DFT results

Na3Mn2Cl8 (space group C2/m) by HSE06 -> theoretical band gap in one spin channel 5.23 eV
SmIrIn2 (space group Cmcm) by r2SCAN -> interband imaginary permittivity ε″ at 0.5 eV 45, interband imaginary permittivity ε″ at 0.75 eV 28, interband imaginary permittivity ε″ at 1 eV 27, interband imaginary permittivity ε″ at 1.25 eV 19, interband imaginary permittivity ε″ at 1.5 eV 18, interband imaginary permittivity ε″ at 2 eV 19
K7TaAs4 (space group Pmn2_1) by r2SCAN+rVV10 shifted to the HSE06 gap -> theoretical onset energy in excess of the band gap Eg 0.10 eV, energy at which direct absorption first reaches 10 per micrometre 2.10 eV, optical absorption coefficient for vertical transitions at a wavelength of 589 nm 10 per μm, photovoltaic efficiency limit of a 0.5 μm film from direct optical transitions 22.3 %
C12H11N5O6S (space group P-1) by r2SCAN+rVV10 -> E_form -0.25 eV/atom
Pt2ZrGe (space group Cmcm) by r2SCAN -> E_form -0.95 eV/atom
Fe2Sb (space group P4/nmm) by r2SCAN -> ρλ along the worst axis 59.5 ×10⁻¹⁶ Ω m²
Cu3V2O8 (space group P2_1/c) by HSE06 -> theoretical band-gap energy 3.27 eV [experiment: Cu3V2O8 (phase not stated): band gap 2.0 eV (indirect)]
Pt2NiIn (space group I4/mmm) by r2SCAN -> magnitude of the spin contribution to the nickel magnetic moment in the presence of SOC 0.82 Bohr magnetons, net μ_spin (SOC) 0.96 μB per formula unit
MgMoPt6 (space group P4/mmm) by r2SCAN -> bulk modulus 239 GPa
CsBaFe3F12 (space group C2/c) by r2SCAN+U -> E(VB) − E(VB−1) in the spin channel of the valence-band maximum 0.00 eV
NbPd8 (space group I4/mmm) by r2SCAN -> Drude plasma frequency 4.71 eV, vF,rms 4.50 ×10⁵ m/s, ρ0λ product 11.8 ×10⁻¹⁶ Ω m², minimum unscreened plasma frequency 4.36 eV, maximum plasma frequency 4.87 eV, electrical resistivity times electron mean free path (ρ·λ) for transport along the best axis 11.4 ×10⁻¹⁶ Ω m²
CaZnSn (space group P63mc) by r2SCAN -> D(EF) 0.085 per eV per atom
LaY2Pd (space group Cmcm) by r2SCAN -> Vzz(Pd) 13.3 ×10²¹ V/m², quadrupole asymmetry parameter for palladium 0.15, magnitude of the Pd quadrupole coupling constant 212 MHz, highest Pd NQR frequency 63.4 MHz
La3Pt8Ag (space group R3m) by r2SCAN -> ε1 at 633 nm 0.98, ε2 at 633 nm 21
TiVRh (space group Cmmm) by r2SCAN -> number of electrons in occupied 3d states per Ti atom 2.8, centre of gravity of the occupied Ti 3d states with respect to the Fermi energy -2.46 eV, number of electrons in occupied 3d states per V atom 3.9, centre of gravity of the occupied V 3d states with respect to the Fermi energy -1.56 eV, number of electrons in occupied 4d states per Rh atom 8.3, centre of gravity of the occupied Rh 4d states with respect to the Fermi energy -3.60 eV
Rh4GaGe3 (space group R3) by r2SCAN -> average QTAIM atomic volume of Rh 15.8 Å³, average QTAIM atomic volume of Ga 11.6 Å³, average QTAIM atomic volume of Ge 13.1 Å³